Formula, Space group, Functional, Result
CrPd5, P-62m, DFT (r2SCAN), cell volume per atom 15 A^3/atom
Ca3CoRhO6, P-1, r2SCAN+U, hole band mass in a direction inclined at 13° to [001] 5.1 m_e; hole mass 21° off the (010) normal 7.8 m_e; hole eff. mass (17° from a) 11 m_e
TiTa3S6, P6322, hybrid DFT (HSE06), calculated electronic band gap 0.1 eV
Zr2Rh3Zn2, C2/m, DFT (r2SCAN), second-order elastic constant C46 -2.0 GPa
C8H4Cl2CuN2S4, C2/m, r2SCAN+rVV10, net spin moment 0.0 μB per atom
Na3AgU2S6, C2/m, DFT (r2SCAN), DOS at the Fermi level 0.15 per eV per atom
KAgThS3, Cmcm, r2SCAN+rVV10, "number of electrons in occupied 3p states per K atom 6.0; potassium 3p band centre (filled states only, valence band top at zero) -12.95 eV; number of electrons in occupied 4d states per Ag atom 9.8; silver 4d band centre (filled states only, valence band top at zero) -3.41 eV; number of electrons in occupied 6d states per Th atom 2.3; number of electrons in occupied 5f states per Th atom 0.7"
LaTiPt2Zn, I-4m2, DFT (r2SCAN), unscreened Drude plasma frequency ħω_p 3.32 eV; smallest principal Drude plasma energy ħω_p 2.25 eV; lowest plasmon energy ħω_pl 11.74 eV; localised surface plasmon Q factor (−ε1/ε2) for 633 nm light 0.04; solar absorptance of an opaque sample 44 %; visible light transmittance of a 10 nm film 29 %
KCu2ICl2, P21/m, r2SCAN+rVV10, E_above_hull 4 meV/atom; E_coh per atom 3.25 eV per atom; volumetric mass density 4.12 g cm⁻³; formation energy per atom including spin-orbit coupling -1.034 eV per atom
Ni2WSe4, I-42m, r2SCAN+rVV10, mean net atomic charge of Ni from Bader analysis 0.34 e; mean net atomic charge of W from Bader analysis 1.27 e; mean net atomic charge of Se from Bader analysis -0.49 e
NaLiCaBr4, Imma, r2SCAN+rVV10, calculated minimum direct energy gap 5.18 eV
Pt7InAs2, I4/mmm, DFT (r2SCAN), indium electric field gradient (Vzz) 0.45 ×10²¹ V/m²; EFG asymmetry parameter η at the In site 0.00; In quadrupolar coupling constant CQ (absolute value) 8.47 MHz; highest nuclear quadrupole resonance frequency of indium 1.41 MHz; arsenic electric field gradient (Vzz) 0.31 ×10²¹ V/m²; EFG asymmetry parameter η at the As site 0.00
InGa2I3, I4/mmm, r2SCAN+rVV10, indium electric field gradient (Vzz) 2.78 ×10²¹ V/m²; EFG asymmetry parameter η at the In site 0.00; In quadrupolar coupling constant CQ (absolute value) 51.9 MHz; highest nuclear quadrupole resonance frequency of indium 8.65 MHz; gallium electric field gradient (Vzz) -1.24 ×10²¹ V/m²; EFG asymmetry parameter η at the Ga site 0.00
K2CeCu2S4, C2/m, DFT (r2SCAN), average Bader volume per K atom 21.1 Å^3; average Bader volume per Ce atom 18.2 Å^3; average Bader volume per Cu atom 13.2 Å^3; average Bader volume per S atom 29.0 Å^3
EuPtIn4, Cmcm, DFT (r2SCAN), formation enthalpy -0.6 eV per atom
Cs2(H3PO4)(SeO4), P21/c, r2SCAN with spin–orbit coupling, r²SCAN energy gap with spin-orbit interaction 5.24 eV